First-principles data

formula & symmetry & case & method & result \\
\hline
FePdAl$_2$ & P4/mmm & - & r2SCAN & L* 77; CIELAB a* (+ red, − green) -3; b* (CIELAB color) 2; CIELAB chroma C* 4 \\
DyHfF$_7$ & P2$_1$ & - & r2SCAN & electron effective mass 2.40 mₑ \\
La2Zn3GaAl4 & P-4m2 & - & r2SCAN & absorption cross section per unit volume of a small sphere in water from 400 to 700 nm 11 μm²/μm³; absorption cross section per unit volume of a small sphere in water from 700 to 1350 nm 4.6 μm²/μm³ \\
LaRhSn$_2$ & Cmcm & - & r2SCAN & average net Bader charge per La atom 1.50 e; average net Bader charge per Rh atom -1.13 e; average net Bader charge per Sn atom -0.19 e \\
Sr3Si2As4 & C2/c & - & r²SCAN+rVV10 & bulk/shear modulus ratio 1.47; longitudinal elastic wave velocity (v$_l$) 4.65 km/s; transverse sound velocity 2.78 km/s; average speed of sound 3.07 km/s; Debye temperature 306 K; minimal lattice thermal conductivity (k$_{min}$) 0.64 W/m·K \\
RhTiRuSe$_4$ & Cm & 99Ru Mössbauer spectrum & r2SCAN & δ(Ru) relative to metallic Ru -0.69 mm/s; eQV_zz(Ru) 0.38 mm/s; main component V$_{zz}$ of the EFG tensor at Ru 4.96 ×10²¹ V/m²; η$_Q$(Ru) 0.41 \\
Zr$_5$Ga$_2$Bi & I4/mcm & - & r2SCAN & main component V$_{zz}$ of the EFG tensor at Ga -4.64 ×10²¹ V/m²; η$_Q$(Ga) 0.98; Ga quadrupolar coupling constant C$_Q$ (absolute value) 19.2 MHz; position of the highest-frequency peak in the gallium NQR spectrum 11.0 MHz; main component V$_{zz}$ of the EFG tensor at Bi 6.00 ×10²¹ V/m²; η$_Q$(Bi) 0.00 \\
La$_4$Cu$_4$O$_4$SeS$_3$ & P4mm & - & r2SCAN & average net Bader charge per La atom 2.04 e; average net Bader charge per Cu atom 0.41 e; average net Bader charge per O atom -1.34 e; average net Bader charge per Se atom -1.08 e; average net Bader charge per S atom -1.13 e \\
Cs$_3$P$_7$ & P4$_1$ & - & r²SCAN+rVV10 & E$_f$ -0.55 eV atom⁻¹ \\
W$_4$Ir$_5$Ga & P4/mmm & - & r2SCAN & absorption cross section per unit volume of a small sphere in water from 400 to 700 nm 9.2 μm²/μm³; absorption cross section per unit volume of a small sphere in water from 700 to 1350 nm 4.5 μm²/μm³ \\
MgZn$_2$IrO$_6$ & R3 & - & r2SCAN & ∂E$_g$/∂p -8.1 meV/GPa; calculated band gap volume deformation potential 1.36 eV; calculated direct band gap deformation potential ∂E$_g$,dir/∂ln V 1.25 eV; normalized volume derivative of the magnetic moment, (V/M)(dM/dV) 0.31; bulk modulus under hydrostatic loading 167 GPa \\
SrSe$_2$ & I4/mcm & - & r²SCAN+rVV10 & electron effective mass 0.46 mₑ \\
Ca$_2$ScCrO$_6$ & P2$_1$/c & - & r²SCAN+U & ∂E$_g$/∂p -9.1 meV/GPa; calculated band gap volume deformation potential 1.56 eV; calculated direct band gap deformation potential ∂E$_g$,dir/∂ln V 0.21 eV; normalized volume derivative of the magnetic moment, (V/M)(dM/dV) 1.00; bulk modulus under hydrostatic loading 171 GPa \\
Sc$_2$TiNi$_9$ & P4/mmm & - & r2SCAN & DOS at the Fermi level 0.68 per eV per atom \\
Sc3As2 & P4/m & - & r2SCAN & single-crystal elastic constant C16 5.6 GPa \\
Hf$_2$PtAu$_3$ & P4mm & - & r2SCAN & product of resistivity and electron mean free path along the least favourable axis 182 ×10⁻¹⁶ Ω m² \\